DFT results

[LAK on r2SCAN geometries] amorphous InGaZnO₄ with a low mass density of 5.53 g cm⁻³, O atom (bonded to 2 In and 2 Zn; 3.34 Å from the defect) at an O vacancy with one H 4.3 Å away (charge +1; as H on metal; the missing O was bonded to 3 Ga and 1 Zn; the metals nearest to the vacant site are Ga at 2.1 Å, Zn at 2.2 Å, Ga at 2.4 Å, Ga at 2.5 Å and Ga at 3.1 Å) (remark: such values missed their lab check; a learned potential made the glass; the structure isn't a minimum in HSE06): C_Q(¹⁷O) = 2.29 MHz
[r2SCAN meta-GGA] amorphous InGaZnO_x (In/Ga/Zn molar ratio 1/4/1), O atom (bonded to 3 Ga at 1.85 to 1.99 Å), pristine, quenched model 5 (remark: such values missed their lab check; a learned potential made the glass): C_Q(¹⁷O) = 4.79 MHz, electric-field-gradient (EFG) asymmetry η = 0.26
[r2SCAN meta-GGA] amorphous Ga-Zn oxide (Ga:Zn = 2:1), O atom (bonded to 3 Ga; 2.96 Å from the defect) at interstitial H (charge +1; as a hydroxyl; nearest metals Ga at 2.4 Å, Ga at 2.4 Å, Ga at 2.6 Å, Ga at 2.9 Å and Ga at 2.9 Å) (remark: such values missed their lab check; a learned potential made the glass; includes a lasting rearrangement of the glass): C_Q(¹⁷O) = 5.59 MHz, electric-field-gradient (EFG) asymmetry η = 0.10
[HSE06 on r2SCAN geometries] amorphous Ga-Zn oxide (Ga:Zn = 1:1), O atom (bonded to 1 Ga and 2 Zn; 3.26 Å from the defect) at an O vacancy holding one H (charge -1; as H on metal; the missing O was bonded to 1 Ga and 3 Zn; nearest metals Zn at 1.7 Å, Ga at 1.7 Å, Zn at 1.8 Å, Zn at 2.1 Å and Zn at 3.7 Å) (remark: such values missed their lab check; a learned potential made the glass; it may ionize in a larger cell; metals trap two of the electrons): C_Q(¹⁷O) = 2.33 MHz